AlGaSSe2 in P1 | vdW-DF-cx (remark: doubtful: it includes the strain energy of another functional's geometry) | energy relative to the Pmm2 ordering 1.062 meV/atom
orthorhombic SiSSe in P2221, orthorhombic | MACE-MPA-0+D3(BJ) (machine-learned potential) | energy relative to the Pmm2 ordering -14.54 meV/atom
orthorhombic GaInPAs in Ima2, orthorhombic | optB88-vdW | energy relative to the Pmm2 ordering 5.269 meV/atom
InAl3As4 in Pc | hybrid DFT (HSE06) | energy relative to the Pmm2 ordering 0.947 meV/atom
monoclinic ordered Ta0.25Nb0.75N in Cm, monoclinic | SCAN (remark: doubtful: it includes the strain energy of another functional's geometry) | energy relative to the Pmm2 ordering -0.720 meV/atom
AlGaS2Te in Imm2 | r²SCAN0 (remark: doubtful: it includes the strain energy of another functional's geometry) | energy relative to the Pmm2 ordering -0.040 meV/atom
triclinic In2GaBP4 in P1, triclinic | DFT (LDA) (remark: doubtful: it includes the strain energy of another functional's geometry) | energy relative to the Pmm2 ordering -11.91 meV/atom
In4AsSb3 in Amm2 | MACE-MPA-0 (machine-learned potential) | energy relative to the Pmm2 ordering 3.560 meV/atom
tetragonal PbSnTe2 in P4/mmm, tetragonal | DFT (LDA) (remark: doubtful: it includes the strain energy of another functional's geometry) | energy relative to the Pmm2 ordering 0.523 meV/atom